Crystal, Symmetry, Theory, Result
MgTiIrZn, F-43m, DFT-r2SCAN, DOS at the Fermi level (SOC included) 0.73 per eV per atom; cohesive energy per atom with spin-orbit coupling (SOC) 4.05 eV/atom
Hf₆Pd₇Al₁₆, Fm-3m, DFT-r2SCAN, DOS at the Fermi level (SOC included) 0.23 per eV per atom